r2SCAN gives the (101̄1) facet of hexagonal MoN₂Zr in P6₃/mmc, #194 a surface energy of 1.36 J/m2.

r2SCAN gives RbAlAs2S5 in P1 a formation energy of -0.77 eV/atom.

r2SCAN predicts that the (0001) facet of rhombohedral La₂Po₃ in R3̄m, #166 has an ionization potential of 6.04 eV.

r2SCAN gives orthorhombic Ir₃P₃Pt₅ in Pmmm, #47 a shear modulus of 72 GPa and a Young's modulus of 197 GPa.

r2SCAN gives rhombohedral NbNi in R3̄m, #166 a density of 8.98 g/cm³, an energy above competing phases of 11 meV/atom, a cohesive energy of 5.75 eV/atom and a states at Fermi level of 0.88 per eV per atom.

GW (G₀W₀@r2SCAN) predicts that tetragonal CdLi₂SiTe₄ in I4̄, #82 (start: r²SCAN) has a theoretical band gap of 2.97 eV.

HSE06 gives orthorhombic KN₇P₄ in Pnma, #62 a theoretical band gap of 5.37 eV.

r2SCAN predicts that the (001) facet of monoclinic La₁₈OTe₃₅ in Pm, #6 has an adsorption energy of whole NH3 in r2SCAN of -1.11 eV.

r2SCAN+rVV10 predicts that rhombohedral CSbTh₂ in R3̄m, #166 has a magnetic moment of 0.00 μB/atom.

GW (G₀W₀@r2SCAN) predicts that orthorhombic ordered Cs₀.₅Rb₀.₅SiTe₂ in Fmm2, #42 (start: r²SCAN) has a theoretical band gap of 3.19 eV.

r2SCAN gives the (11-20) surface of Ta4NbRe5 in R-3m a work function of 4.78 eV.

r2SCAN+D4 gives trigonal GeSb₄Te₄ in P3̄m1, #164 a density of 6.35 g/cm³, an energy above competing phases of 25 meV/atom and a states at Fermi level of 0.03 per eV per atom. In the lab, GeSb4Te4 (trigonal) shows a density of 6.507 g/cm³ (calculated from X-ray cell).